Relaxed structures from a DFT study of these cases:
- Fe on Ga's site with added H near the interface of amorphous HfO2 on amorphous InGaZnO4
- Fe on Ga's site near the interface of amorphous HfO2 on amorphous InGaZnO4

They can include metastable forms and reference structures, such as a clean host or a free molecule. Learned potentials proposed many of the starting structures, and made any amorphous part.

A periodic cell (FeGa19HHf40In20O160Zn20, charge +4), relaxed in r2SCAN:
261
Lattice="11 0 0 0 11 0 0 0 26.3517" pbc="T T T"
O 7.814 1.014 0.122
O 6.018 8.405 0.155
In 1.691 9.322 0.236
O 4.362 5.709 0.43
O 5.14 0.11 0.475
Ga 0.864 4.346 0.732
O 3.405 8.265 0.667
In 9.493 2.191 0.881
O 10.362 5.606 0.873
Zn 5.172 2.055 1.002
O 0.18 7.964 1.145
Zn 6.931 7.51 1.647
O 7.574 9.79 1.593
O 7.143 5.433 1.719
In 4.806 9.563 1.818
In 1.855 1.062 1.895
In 9.679 9.551 1.868
O 0.731 10.298 1.875
O 0.729 2.853 1.997
O 1.818 5.362 2.037
Zn 7.211 0.613 2.065
O 3.625 2.182 2.226
Ga 8.985 5.519 2.204
In 3.618 6.59 2.203
O 6.601 2.427 2.339
O 8.729 7.455 2.324
Ga 0.641 6.794 2.512
O 9.211 3.683 2.616
O 9.195 0.886 2.665
O 5.3 7.753 2.834
O 3.202 10.473 2.84
Zn 2.944 3.796 2.976
Zn 6.19 4.21 2.969
O 1.995 7.832 3.163
O 5.847 10.903 3.415
O 4.505 4.895 3.527
O 10.417 5.948 3.646
Ga 1.641 9.63 3.577
Zn 4.203 0.966 3.717
Zn 8.197 2.458 3.84
In 0.082 3.865 3.781
O 10.244 9.276 3.939
O 1.207 0.612 4.108
In 10.175 0.349 4.584
O 7.573 5.975 4.608
In 9.04 7.592 4.552
O 1.955 3.953 4.668
In 5.694 7.101 4.798
Ga 6.778 10.336 4.881
O 6.798 3.258 4.998
O 7.188 8.603 5.03
O 3.595 6.717 5.086
O 8.147 0.61 5.242
O 10.126 2.656 5.17
O 3.746 1.748 5.434
O 2.065 9.442 5.445
In 3.58 4.706 5.704
Zn 5.504 2.105 5.965
Ga 7.223 4.773 5.957
In 2.01 0.595 6.089
Ga 2.929 7.994 6.164
O 5.937 0.034 6.408
O 5.551 5.46 6.436
O 9.863 7.519 6.51
O 10.92 10.739 6.515
O 4.689 8.399 6.803
Zn 0.313 8.816 6.792
Ga 10.641 3.086 6.889
Ga 7.83 0.955 7.053
O 8.32 4.893 7.443
O 1.007 1.936 7.528
O 0.074 4.776 7.474
O 1.763 7.503 7.484
Ga 4.796 10.078 7.514
O 6.58 2.265 7.62
Ga 9.753 6.096 7.618
O 9.24 2.171 7.775
O 3.163 4.362 7.829
Zn 5.436 6.865 7.804
O 3.078 10.712 7.781
Zn 1.705 5.707 8.208
O 8.452 10.647 8.181
In 10.446 0.454 8.462
Zn 2.223 2.775 8.719
O 7.069 7.302 8.759
In 7.861 3.398 8.946
O 0.527 9.582 8.9
Zn 5.603 1.36 9.063
O 5.625 10.403 9.149
In 7.516 9.208 9.274
Ga 2.325 9.929 9.303
O 4.096 2.463 9.446
O 4.489 6.277 9.398
O 10.186 6.701 9.395
Ga 4.348 4.379 9.524
O 3.738 8.819 9.906
O 6.227 4.388 10.016
Ga 10.822 8.364 10.125
O 2.106 5.654 10.157
O 10.175 1.003 10.449
O 7.073 1.733 10.378
O 1.555 2.777 10.588
In 6.357 6.515 10.597
Ga 3.131 7.133 10.631
O 2.34 0.082 10.69
O 8.92 3.918 10.669
O 9.176 9.107 10.673
Ga 9.602 5.646 10.826
Fe 4.806 9.801 11.018
H 5.94 0.931 11.103
O 1.411 8.117 11.094
O 6.299 8.911 11.102
In 8.458 0.506 11.416
In 3.342 1.806 11.379
O 5.124 0.508 11.507
Ga 1.713 4.385 11.469
Zn 0.668 0.435 11.558
O 3.736 4.051 11.552
O 8.187 6.475 11.635
Zn 6.938 3.316 11.734
O 10.971 5.04 11.899
O 4.593 6.786 11.936
In 9.917 3.143 12.471
O 4.218 9.386 12.602
O 0.007 9.864 12.624
Ga 4.482 5.163 12.807
In 8.79 8.529 12.761
O 8.1 2.107 12.883
Ga 1.058 8.348 12.99
O 0.132 1.609 13.124
O 6.206 4.497 13.092
O 8.022 10.493 13.133
O 3.005 1.073 13.318
O 10.469 7.356 13.328
O 1.61 3.97 13.382
O 2.033 6.729 13.434
Zn 5.54 8.176 13.37
Zn 7.776 5.787 13.644
O 7.265 7.642 13.795
O 9.452 4.58 13.958
Hf 0.314 5.622 14.091
Zn 10.643 10.888 14.143
Zn 3.355 10.313 14.173
Hf 1.766 2.229 14.389
O 4.208 5.463 14.604
Hf 7.683 0.972 14.727
O 1.897 8.935 14.677
O 5.919 2.288 15.104
Hf 2.992 7.116 15.236
O 4.704 8.198 15.15
Hf 5.622 4.238 15.393
O 9.301 0.038 15.472
O 0.984 0.381 15.576
O 7.296 5.242 15.571
O 8.744 2.45 15.757
O 3.217 2.742 15.774
O 0.472 2.907 15.779
O 1.696 5.571 15.819
O 10.258 6.054 15.826
O 6.392 10.873 15.818
O 3.815 10.632 16.032
Hf 9.103 4.412 16.162
Hf 4.724 1.311 16.506
Hf 10.347 1.383 16.718
Hf 5.701 9.134 16.692
Hf 1.184 9.685 16.765
O 7.391 8.13 16.947
O 2.291 7.847 17.061
O 10.707 8.248 17.14
O 5.399 4.35 17.332
Hf 1.88 3.446 17.357
Hf 0.563 6.401 17.411
O 10.822 4.288 17.581
O 4.941 7.444 17.811
O 10.504 10.632 17.843
O 8.236 4.738 17.939
O 5.898 1.518 18.085
Hf 6.655 6.201 18.142
Hf 8.955 8.802 18.131
O 1.043 1.89 18.275
O 3.484 2.349 18.258
O 2.296 10.26 18.257
O 9.34 2.015 18.357
O 2.07 5.19 18.517
O 5.114 9.926 18.548
O 7.953 10.463 18.634
Hf 3.503 8.518 18.991
Hf 5.211 3.278 19.163
O 8.049 7.246 19.195
Hf 9.77 3.858 19.292
O 10.547 6.108 19.275
Hf 2.529 0.866 19.602
Hf 9.577 0.463 19.667
O 5.76 5.387 19.698
O 1.623 7.801 19.66
Hf 6.269 0.251 19.784
O 9.935 8.894 19.981
O 6.809 2.567 20.202
O 4.521 1.284 20.356
Hf 1.346 5.782 20.351
O 0.464 0.222 20.546
O 8.578 4.85 20.538
O 0.425 4.007 20.63
O 2.929 9.968 20.583
O 4.22 7.643 20.655
O 9.61 2.276 20.812
O 4.129 3.855 20.776
Hf 9.225 6.77 20.873
O 8.047 0.212 20.992
Hf 0.757 9.157 21.014
O 2.229 2.008 21.309
O 5.935 9.926 21.47
Hf 4.641 5.746 21.574
O 0.131 7.026 21.726
Hf 7.554 3.552 21.764
Hf 0.344 2.252 21.859
O 7.868 7.841 21.886
O 2.515 5.943 21.967
Hf 4.124 9.227 22.235
Hf 4.084 2.343 22.282
O 6.472 5.202 22.294
Hf 7.854 9.795 22.43
O 2.027 8.704 22.586
O 10.018 9.585 22.571
O 3.991 0.238 22.823
O 6.121 2.436 22.899
O 8.915 5.615 22.861
O 5.046 7.384 23.09
O 4.114 4.301 23.187
O 8.659 2.898 23.337
O 0.568 0.821 23.443
Hf 1.492 6.966 23.429
O 0.364 3.412 23.503
Hf 7.218 6.715 23.55
O 8.456 0.1 24.074
O 7.196 8.748 24.147
O 3.214 2.133 24.268
Hf 9.652 4.424 24.387
Hf 10.368 10.43 24.38
O 3.919 9.276 24.501
O 6.065 0.308 24.588
Hf 7.231 2.018 24.605
O 0.058 6.038 24.584
O 2.921 6.346 24.701
Hf 4.065 0.254 24.858
O 5.85 5.836 24.893
O 0.564 8.647 24.895
Hf 1.157 2.083 24.987
Hf 3.959 4.35 25.152
O 8.462 6.322 25.258
Hf 4.541 7.435 25.297
O 5.529 3.069 25.726
O 8.207 3.582 25.7
Hf 7.234 10.013 25.791
O 10.742 0.829 25.924
O 10.731 3.362 25.925
Hf 10.129 7.275 25.872
O 2.24 3.691 26.015
O 9.254 9.248 25.957
O 2.337 0.396 26.113
Zn 6.806 4.84 26.268

A periodic cell (FeGa19HHf40In20O160Zn20), relaxed in r2SCAN:
261
Lattice="11 0 0 0 11 0 0 0 26.3517" pbc="T T T"
O 7.875 1.057 0.06
O 6.057 8.408 0.106
In 1.723 9.329 0.245
O 4.387 5.714 0.427
O 5.19 0.091 0.461
Ga 0.874 4.354 0.714
O 3.44 8.277 0.662
In 9.531 2.171 0.891
O 10.383 5.612 0.884
Zn 5.241 2.028 0.987
O 0.206 7.976 1.129
O 7.633 9.791 1.538
Zn 6.981 7.501 1.585
O 7.183 5.433 1.681
In 4.852 9.573 1.818
In 1.879 1.059 1.908
In 9.698 9.562 1.875
O 0.741 10.31 1.861
O 0.758 2.86 1.985
O 1.848 5.386 1.984
Zn 7.27 0.601 2.092
O 3.662 2.17 2.19
Ga 8.999 5.522 2.228
In 3.641 6.613 2.188
O 8.779 7.461 2.32
O 6.62 2.424 2.354
Ga 0.658 6.787 2.486
O 9.228 3.676 2.628
O 9.252 0.883 2.673
O 5.361 7.751 2.776
O 3.207 10.469 2.806
Zn 2.957 3.793 2.889
Zn 6.189 4.209 2.879
O 1.992 7.848 3.138
O 5.846 10.857 3.426
O 4.519 4.9 3.469
O 10.465 5.94 3.647
Ga 1.645 9.642 3.589
Zn 4.231 0.951 3.704
In 0.095 3.846 3.794
Zn 8.175 2.447 3.852
O 10.318 9.29 3.944
O 1.222 0.632 4.111
O 7.667 5.953 4.531
In 9.114 7.596 4.532
In 10.192 0.364 4.622
O 1.99 4.001 4.573
In 5.787 7.137 4.732
Ga 6.813 10.347 4.879
O 6.786 3.222 5.04
O 3.679 6.834 4.962
O 7.266 8.616 4.999
O 10.129 2.649 5.182
O 8.162 0.629 5.256
O 3.744 1.74 5.391
O 2.15 9.489 5.434
In 3.625 4.818 5.558
Ga 7.258 4.771 5.886
Zn 5.452 2.113 6.037
In 2.046 0.619 6.117
Ga 3.01 8.03 6.14
O 5.634 5.565 6.318
O 5.976 0.031 6.399
O 9.864 7.528 6.505
O 10.99 10.736 6.522
O 4.752 8.449 6.779
Zn 0.361 8.804 6.814
Ga 10.546 3.068 6.934
Ga 7.732 0.912 7.11
O 1.768 7.448 7.344
O 0.022 4.775 7.41
O 8.32 4.827 7.394
O 0.939 1.956 7.569
O 3.225 4.573 7.576
Ga 9.691 6.096 7.6
Ga 4.895 10.085 7.595
O 6.435 2.201 7.719
Zn 5.609 6.938 7.716
O 9.148 2.141 7.795
O 3.2 10.806 7.785
O 8.518 10.536 8.046
Zn 1.668 5.657 8.082
In 10.42 0.396 8.489
O 7.284 7.168 8.658
O 0.624 9.539 8.857
In 7.745 3.429 8.958
Zn 1.899 2.442 9.112
O 5.888 10.322 9.119
In 7.682 9.088 9.224
Zn 5.358 1.497 9.29
Ga 4.136 4.616 9.263
O 4.542 6.492 9.263
O 10.288 6.64 9.327
Ga 2.405 10.092 9.338
O 3.804 2.783 9.53
O 6.063 4.485 9.988
O 3.679 8.958 9.972
O 2.391 5.503 10.089
Ga 10.953 8.299 10.065
O 1.868 0.579 10.225
O 9.89 0.92 10.442
O 6.946 1.978 10.354
In 6.34 6.561 10.546
Ga 3.197 7.235 10.535
O 8.988 3.943 10.593
O 9.327 8.961 10.609
O 4.505 0.545 10.773
Ga 9.61 5.673 10.768
O 1.228 2.917 10.896
Fe 5.167 9.964 10.993
O 1.43 7.933 11.105
O 6.557 8.701 11.062
In 8.084 0.595 11.376
Zn 0.447 0.505 11.547
In 3.162 1.93 11.514
Ga 1.682 4.54 11.62
O 8.175 6.404 11.627
Zn 6.72 3.364 11.744
H 6.181 10.721 11.813
O 10.971 5.265 11.919
O 4.558 6.787 11.904
O 3.457 3.985 12.102
In 9.875 3.185 12.415
In 8.63 8.416 12.566
O 4.395 9.564 12.646
O 0.245 9.909 12.605
O 7.89 2.131 12.908
Ga 4.437 5.257 12.897
Ga 1.06 8.306 12.982
O 8.231 10.477 13.104
O 10.798 1.532 13.193
O 6.161 4.545 13.151
O 2.712 1.046 13.32
O 2.021 6.651 13.441
O 10.405 7.466 13.412
Zn 5.546 8.272 13.371
O 1.164 3.896 13.572
Zn 7.771 5.782 13.716
O 7.224 7.616 13.832
O 9.388 4.564 13.976
Zn 10.216 10.709 13.972
Hf 0.217 5.693 14.138
Zn 3.368 10.318 14.082
Hf 1.443 2.11 14.458
Hf 7.458 0.968 14.674
O 4.248 5.497 14.731
O 1.917 8.863 14.682
O 5.679 2.254 15.078
O 4.715 8.225 15.216
Hf 3.004 7.123 15.255
Hf 5.673 4.231 15.401
O 0.69 0.317 15.515
O 8.979 10.879 15.484
O 8.461 2.358 15.742
O 7.348 5.198 15.671
O 6.1 10.828 15.716
O 2.897 2.617 15.836
O 1.644 5.648 15.831
O 0.121 2.803 15.925
O 10.19 6.013 15.913
O 3.378 10.719 16.007
Hf 9.192 4.266 16.2
Hf 4.528 1.259 16.514
Hf 10.048 1.165 16.609
Hf 5.831 9.02 16.715
Hf 1.345 9.74 16.685
O 7.525 8.077 16.905
O 2.419 7.863 17.109
O 10.823 8.274 17.104
O 5.388 4.274 17.333
Hf 0.6 6.418 17.438
Hf 1.774 3.362 17.461
O 10.886 4.34 17.652
O 5.082 7.388 17.847
O 10.508 10.606 17.851
O 5.855 1.463 18.029
O 8.307 4.619 17.963
Hf 6.753 6.107 18.138
Hf 9.054 8.775 18.116
O 9.34 1.993 18.318
O 3.475 2.283 18.255
O 2.288 10.279 18.315
O 2.118 5.153 18.544
O 5.126 9.902 18.489
O 1.033 1.972 18.622
O 7.984 10.419 18.573
Hf 3.559 8.499 18.987
Hf 5.222 3.211 19.144
O 8.123 7.195 19.173
Hf 9.833 3.797 19.311
O 10.594 6.128 19.311
Hf 6.314 0.242 19.733
Hf 9.666 0.433 19.654
Hf 2.56 0.847 19.668
O 5.845 5.3 19.688
O 1.67 7.778 19.661
O 9.982 8.906 19.972
O 6.85 2.506 20.153
O 4.562 1.269 20.359
Hf 1.395 5.772 20.364
O 8.64 4.798 20.544
O 0.518 0.169 20.604
O 4.274 7.593 20.629
O 2.999 9.923 20.592
O 0.442 4.035 20.714
O 9.693 2.219 20.776
O 4.171 3.83 20.78
O 8.104 0.181 20.933
Hf 9.265 6.72 20.896
Hf 0.803 9.121 21.021
O 2.274 1.998 21.371
O 5.982 9.92 21.428
Hf 4.684 5.722 21.577
Hf 7.542 3.538 21.727
O 0.174 7.03 21.74
O 7.898 7.836 21.848
Hf 0.389 2.247 21.875
O 2.559 5.94 21.977
Hf 4.184 9.226 22.238
Hf 4.128 2.333 22.311
O 6.522 5.204 22.276
Hf 7.897 9.784 22.395
O 2.083 8.693 22.591
O 10.065 9.557 22.567
O 4.028 0.224 22.829
O 6.163 2.42 22.867
O 8.971 5.665 22.864
O 5.089 7.387 23.073
O 4.155 4.288 23.202
O 8.71 2.91 23.261
Hf 1.536 6.966 23.444
O 0.609 0.82 23.45
O 0.409 3.406 23.518
Hf 7.259 6.727 23.55
O 8.513 0.123 24.015
O 7.254 8.765 24.115
O 3.259 2.121 24.287
Hf 9.69 4.432 24.346
Hf 10.398 10.421 24.37
O 3.966 9.266 24.497
O 6.118 0.31 24.561
Hf 7.309 1.999 24.576
O 0.104 6.029 24.6
O 2.959 6.34 24.693
Hf 4.121 0.241 24.859
O 5.898 5.845 24.873
O 0.616 8.637 24.886
Hf 1.2 2.068 25.003
Hf 4.002 4.351 25.168
O 8.491 6.353 25.264
Hf 4.587 7.423 25.303
O 8.24 3.608 25.616
O 5.57 3.068 25.719
Hf 7.271 10.032 25.79
O 10.79 0.814 25.921
O 10.745 3.352 25.923
Hf 10.159 7.281 25.866
O 9.3 9.257 25.906
O 2.261 3.695 26.007
O 2.379 0.391 26.11
Zn 6.854 4.837 26.233

A periodic cell (FeGa19HHf40In20O160Zn20, charge +1, net moment 1 μB), relaxed in r2SCAN:
261
Lattice="11 0 0 0 11 0 0 0 26.3517" pbc="T T T"
O 7.876 1.059 0.065
O 6.057 8.415 0.099
In 1.72 9.337 0.244
O 4.392 5.716 0.421
O 5.191 0.096 0.465
Ga 0.879 4.355 0.712
O 3.44 8.286 0.655
In 9.537 2.17 0.889
O 10.388 5.614 0.88
Zn 5.24 2.03 0.981
O 0.207 7.978 1.131
O 7.638 9.79 1.537
Zn 6.985 7.512 1.575
O 7.19 5.444 1.66
In 4.853 9.579 1.82
In 1.887 1.063 1.912
In 9.701 9.555 1.876
O 0.744 10.313 1.869
O 0.76 2.861 1.984
O 1.851 5.387 1.986
Zn 7.268 0.6 2.096
O 3.666 2.181 2.197
Ga 9.003 5.523 2.223
In 3.636 6.625 2.165
O 8.776 7.459 2.328
O 6.603 2.425 2.372
Ga 0.66 6.792 2.491
O 9.227 3.68 2.621
O 9.24 0.897 2.682
Zn 6.17 4.225 2.811
O 5.358 7.749 2.765
O 3.214 10.477 2.815
Zn 2.963 3.808 2.89
O 1.999 7.849 3.145
O 5.854 10.851 3.439
O 4.533 4.923 3.475
O 10.468 5.94 3.648
Ga 1.656 9.645 3.591
Zn 4.249 0.964 3.703
Zn 8.163 2.462 3.838
In 0.097 3.847 3.788
O 10.307 9.287 3.949
O 1.22 0.629 4.114
O 7.67 5.926 4.53
In 9.104 7.59 4.532
In 10.185 0.364 4.613
O 1.995 4.001 4.577
In 5.788 7.088 4.699
Ga 6.809 10.323 4.895
O 3.688 6.835 4.997
O 7.242 8.585 5.019
O 6.818 3.176 5.095
O 10.131 2.651 5.177
O 8.166 0.59 5.279
O 3.751 1.735 5.4
O 2.148 9.488 5.447
In 3.627 4.812 5.564
Ga 7.261 4.753 5.892
In 2.045 0.625 6.108
Zn 5.451 2.109 6.058
Ga 3.014 8.037 6.162
O 5.634 5.544 6.329
O 5.979 0.017 6.426
O 9.861 7.528 6.507
O 10.985 10.729 6.517
Zn 0.361 8.798 6.792
Ga 10.544 3.074 6.923
O 4.729 8.458 6.851
Ga 7.725 0.916 7.111
O 0.015 4.776 7.427
O 8.314 4.834 7.411
O 1.768 7.458 7.368
O 0.939 1.96 7.559
O 3.22 4.56 7.59
Ga 9.685 6.099 7.604
Ga 4.879 10.107 7.613
Zn 5.605 6.928 7.71
O 9.145 2.146 7.786
O 6.421 2.186 7.755
O 3.19 10.828 7.809
Zn 1.664 5.658 8.066
O 8.489 10.562 8.103
In 10.422 0.399 8.457
O 7.276 7.167 8.662
O 0.607 9.54 8.865
In 7.754 3.419 8.955
Zn 1.879 2.453 9.106
In 7.664 9.08 9.231
O 5.859 10.346 9.173
Ga 4.135 4.606 9.26
O 4.543 6.49 9.285
O 10.266 6.651 9.338
Ga 2.377 10.096 9.336
Zn 5.361 1.526 9.352
O 3.792 2.771 9.559
O 6.051 4.463 9.981
O 3.651 8.982 10.024
O 2.389 5.516 10.093
Ga 10.925 8.307 10.066
O 1.859 0.584 10.236
O 9.977 0.961 10.407
O 6.974 1.967 10.38
In 6.345 6.519 10.538
Ga 3.189 7.232 10.521
O 8.953 3.949 10.632
O 9.29 8.982 10.617
Ga 9.593 5.677 10.776
O 4.485 0.553 10.865
O 1.208 2.953 10.887
O 6.437 8.632 11.024
Fe 5.176 9.982 11.012
O 1.413 7.943 11.11
In 8.226 0.664 11.373
In 3.097 1.947 11.522
Zn 0.463 0.448 11.559
Ga 1.674 4.575 11.615
O 8.173 6.433 11.635
H 6.332 10.704 11.601
Zn 6.795 3.382 11.759
O 10.964 5.285 11.922
O 4.532 6.82 11.953
O 3.429 3.99 12.124
In 9.955 3.207 12.428
In 8.674 8.44 12.601
O 4.607 9.696 12.649
O 0.124 9.849 12.585
O 7.946 2.157 12.917
Ga 4.432 5.248 12.901
Ga 1.03 8.28 12.981
O 6.166 4.569 13.136
O 8.112 10.488 13.056
O 10.812 1.494 13.173
O 2.698 0.996 13.316
Zn 5.538 8.134 13.341
O 2.005 6.626 13.442
O 10.396 7.447 13.456
O 1.117 3.86 13.565
Zn 7.793 5.79 13.725
O 7.256 7.631 13.843
O 9.387 4.561 13.988
Zn 10.244 10.711 14.008
Zn 3.354 10.303 14.129
Hf 0.209 5.674 14.166
Hf 1.444 2.086 14.476
O 1.946 8.882 14.608
Hf 7.443 0.978 14.656
O 4.258 5.511 14.735
O 5.673 2.26 15.058
O 4.684 8.27 15.133
Hf 2.995 7.115 15.243
Hf 5.677 4.233 15.403
O 8.967 10.878 15.448
O 0.681 0.298 15.501
O 7.347 5.207 15.673
O 6.087 10.835 15.7
O 8.442 2.354 15.75
O 2.894 2.615 15.826
O 1.639 5.639 15.829
O 0.112 2.781 15.921
O 10.182 6.006 15.93
O 3.378 10.72 16.031
Hf 9.182 4.258 16.214
Hf 4.538 1.266 16.518
Hf 10.025 1.162 16.608
Hf 5.812 9.019 16.69
Hf 1.322 9.739 16.713
O 7.507 8.087 16.9
O 2.4 7.878 17.074
O 10.812 8.267 17.101
O 5.381 4.258 17.323
Hf 0.593 6.412 17.449
Hf 1.776 3.359 17.469
O 10.884 4.327 17.649
O 5.054 7.378 17.784
O 10.517 10.604 17.832
O 5.862 1.461 18.022
O 8.296 4.617 17.966
Hf 6.752 6.108 18.129
Hf 9.042 8.771 18.117
O 3.479 2.279 18.248
O 9.342 1.988 18.315
O 2.272 10.275 18.323
O 2.115 5.152 18.539
O 5.133 9.891 18.469
O 1.038 1.973 18.629
O 7.994 10.428 18.561
Hf 3.562 8.495 18.983
Hf 5.226 3.209 19.147
O 8.119 7.193 19.167
Hf 9.839 3.79 19.319
O 10.59 6.123 19.308
O 1.67 7.773 19.641
Hf 6.323 0.24 19.732
Hf 9.675 0.424 19.657
Hf 2.567 0.848 19.674
O 5.84 5.302 19.671
O 9.983 8.923 19.96
O 6.854 2.503 20.151
O 4.569 1.269 20.352
Hf 1.396 5.771 20.368
O 8.64 4.791 20.541
O 0.529 0.164 20.602
O 4.281 7.586 20.609
O 3.014 9.919 20.581
O 0.444 4.035 20.713
O 9.703 2.209 20.772
O 4.175 3.829 20.778
O 8.109 0.18 20.926
Hf 9.264 6.709 20.9
Hf 0.804 9.118 21.016
O 2.28 1.998 21.37
O 5.987 9.92 21.416
Hf 4.685 5.722 21.575
Hf 7.54 3.536 21.73
O 0.176 7.031 21.73
O 7.902 7.837 21.84
Hf 0.395 2.242 21.879
O 2.563 5.945 21.974
Hf 4.189 9.231 22.235
Hf 4.133 2.336 22.314
O 6.525 5.206 22.267
Hf 7.903 9.784 22.393
O 2.086 8.695 22.579
O 10.068 9.558 22.56
O 4.035 0.226 22.826
O 6.166 2.42 22.867
O 8.975 5.666 22.858
O 5.089 7.391 23.061
O 4.157 4.29 23.199
O 8.714 2.909 23.256
O 0.615 0.819 23.45
Hf 1.541 6.972 23.446
O 0.415 3.406 23.516
Hf 7.262 6.73 23.544
O 8.517 0.122 24.015
O 7.256 8.765 24.109
O 3.265 2.12 24.286
Hf 9.7 4.428 24.34
Hf 10.402 10.421 24.368
O 3.968 9.268 24.489
O 6.121 0.31 24.563
Hf 7.312 1.999 24.578
O 0.106 6.03 24.593
O 2.962 6.345 24.691
Hf 4.125 0.241 24.859
O 5.897 5.85 24.863
O 0.622 8.636 24.882
Hf 1.206 2.067 25.005
Hf 4.008 4.353 25.167
O 8.493 6.353 25.26
Hf 4.589 7.43 25.295
O 8.25 3.606 25.612
O 5.576 3.07 25.716
Hf 7.278 10.033 25.788
O 10.794 0.811 25.919
O 10.751 3.351 25.921
Hf 10.163 7.279 25.862
O 9.304 9.254 25.903
O 2.268 3.696 26.008
O 2.384 0.395 26.113
Zn 6.877 4.853 26.207
